r2SCAN+U run on VCr2LiO6 (R3, #146) finished: spontaneous magnetization = 0.73 T
r2SCAN meta-GGA run on ScY2 (I4/mmm, #139) finished: absorption cross section per unit volume of a small sphere in water from 400 to 700 nm = 21 μm²/μm³, absorption cross section per unit volume of a small sphere in water from 700 to 1350 nm = 6.3 μm²/μm³